Calculated properties

[PBEsol] Si4AsN3O2 in No. 1, P1 ordering, 46% unlike pairs: energy relative to the P1 ordering with 54% unlike pairs = 0.000 meV/atom
[PET-OMAD-S+D3(BJ) (machine-learned potential)] ordered Ta0.5Nb0.5N in No. 44, (001) in-plane biaxial strain of -3%: strain-induced change in total energy = 49.33 meV/atom, avg. in-plane stress (+ = tension) = -26.29 GPa
[HSE06+D3] BiS2 (bismuth sulfide) in No. 12: atomic volume = 28 Å³/atom
[LDA] TiW2AlC2 (titanium tungsten aluminum carbide) in No. 194: calculated band gap = 0.0 eV
[revTPSS] Ti3VC3 (titanium vanadium carbide) in No. 63: calculated band gap = 0.0 eV
[HISS] La3CuZrS7 in P63, -2.4% biaxial strain in the (10-10) plane: me* = 0.70 m_e
[PBEsol] intermetallic Au6ZnGa in No. 65, strained +1.5% in shear between [010] and [100]: density of states N(E) averaged over approximately EF ± 0.2 eV = 0.289 states/eV per atom, strain-induced change in total energy = 0.552 meV/atom, τ_shear = 0.678 GPa
[rev-vdW-DF2] Ga2B2N3Sb in P3m1: atomic volume = 14 Å³/atom
[rev-vdW-DF2] YClAt2 in R3m, on the lattice of LaClAt2: hole effective mass (harmonic mean over directions) = 0.499 m_e
[r2SCAN] Sc4InB2N7 in No. 166, pressurized to 4.5 GPa: cell length a = 3.042 angstrom, c-axis length = 51.38 angstrom, volumetric mass density = 5.012 g/cm³, average distance from each atom to its closest neighbor = 2.117 angstrom, mean bond length between the B site and its 6 nearest neighbours = 2.009 angstrom
[optB88-vdW] Na2ScCrO4 (sodium scandium chromium oxide) in No. 10: maximum atom-resolved spin moment = 2.709 Bohr magnetons
[PBEsol] intermetallic V2Co3 in No. 63: enthalpy of formation = -0.1 eV/atom